First-principles data

## Y2Pt9Cu (P4/mmm)
r2SCAN results
imaginary part of the interband dielectric function at 3 eV: 15
imaginary part of the interband dielectric function at 5 eV: 9.3

## tetragonal La2NiIn8 intermetallic (P4/mmm)
r2SCAN results
imaginary part of the interband dielectric function at 3 eV: 10
imaginary part of the interband dielectric function at 5 eV: 7.7

## Au2SnP2 (Cmcm)
r2SCAN results
imaginary part of the interband dielectric function at 3 eV: 10
imaginary part of the interband dielectric function at 5 eV: 8.7

## cubic strontium copper titanium oxide (Sr4CuTi3O12) (Im-3m)
r2SCAN results
imaginary part of the interband dielectric function at 3 eV: 0.47
imaginary part of the interband dielectric function at 5 eV: 4.6

## rhombohedral Sr3Ag2 intermetallic (R-3)
r2SCAN results
imaginary part of the interband dielectric function at 0.5 eV: 70
imaginary part of the interband dielectric function at 0.75 eV: 45
imaginary part of the interband dielectric function at 1 eV: 26
imaginary part of the interband dielectric function at 1.25 eV: 19
imaginary part of the interband dielectric function at 1.5 eV: 14
imaginary part of the interband dielectric function at 2 eV: 6.7

## orthorhombic palladium indium phosphide (Pd8In2P) (Immm)
r2SCAN results
imaginary part of the interband dielectric function at 3 eV: 10
imaginary part of the interband dielectric function at 5 eV: 5.9

## tetragonal La3Ru2Zn intermetallic (P4/mmm)
r2SCAN results
imaginary part of the interband dielectric function at 0.5 eV: 32
imaginary part of the interband dielectric function at 0.75 eV: 32
imaginary part of the interband dielectric function at 1 eV: 39
imaginary part of the interband dielectric function at 1.25 eV: 33
imaginary part of the interband dielectric function at 1.5 eV: 27
imaginary part of the interband dielectric function at 2 eV: 24

## rhombohedral strontium hafnium zirconium nitride (SrHfZr2N4) (R3m)
r2SCAN results
imaginary part of the interband dielectric function at 3 eV: 1.8
imaginary part of the interband dielectric function at 5 eV: 4.9